The V_W defect in MoWS4 (space group Amm2, orthorhombic) was studied in HSE06 (remark: further charges may be stable), where its transition level above valence band (0/-1) equals 0.24 eV, its transition level below conduction band (0/-1) equals 1.29 eV, its transition level above valence band (-2/-3) equals 1.49 eV and its transition level below conduction band (-2/-3) equals 0.05 eV.

Ba6IrSe2I3 (space group C2/m) was studied in r2SCAN+rVV10, where its volume equals 39.7 Å³/atom.